First-principles data

At the DFT (r2SCAN) level, cleavage along a (101̄0) plane decorated with Ni interstitials in AlN (space group P6₃mc) (wurtzite phase, Ni areal density 1.62 nm⁻², i.e. 1 per 4 in-plane primitive cells, no net charge, cleavage between atomic layers separated by 1.79 Å, mixed Al/N termination on each side) shows a largest magnetic moment on any atom after complete rigid separation of 0.25 μ_B.
According to HSE06-D3(BJ)//r²SCAN+rVV10, the etch step (*O)SiF3 + HCl(g) + NH3(g) → *OH + NH3(g) + SiClF3(g) (HCl breaking the last Si-O back bond, with NH3 as the proton's relay; once the site has reacted with 2 HF) on α-cristobalite SiO2(101) with 4.9 single silanols per nm² (1.63 nm² cell) (remark: r2SCAN+rVV10 missed its lab check on barriers; a higher saddle may lie on the way; the saddle covers only a later part of the step; the saddle covers only part of the step) has a reverse barrier height (from an intermediate state) of 0.47 eV.
According to DD-RSH-CAM, silver at the zinc position (Ag_Zn) in ordered Mg₀.₂₅Zn₀.₇₅Se (space group P4̄3m) (alloy with ordered site occupancies) (remark: this method missed its lab check on levels) has a no-phonon line energy for electron trapping by the defect in charge state 0 of 2.59 eV, a lattice relaxation energy for electron capture by the 0 charge state of 0.26 eV, a ⟨ħω⟩ (e⁻ capture, initial q = 0) of 25 meV, a Huang–Rhys factor S (lower bound, electron capture, q = 0) of 10.4, a classical barrier for nonradiative electron capture in the 0 charge state of 5.22 eV and a PL peak position for radiative electron capture by the 0 charge state of 2.33 eV.
According to HSE06 ΔSCF on r²SCAN+rVV10 geometries, an O atom (in C4H12O4Ti; bonded to C and Ti; O-C 1.40 Å, O-Ti 1.77 Å) of reacted Ti(OMe)4 (turned into C4H12ClO4Ti (with Cl from the slab, on Si)) on Cl–Si(100)(2×1) with one Si–Cl bond per dimer atom (surface coverage 0.85 nm⁻²) (remark: not checked against measurements; other products may be lower) has a core-level O 1s binding-energy shift (relative to O bonded to C and Ti in gaseous Ti(OMe)4) of 0.12 eV.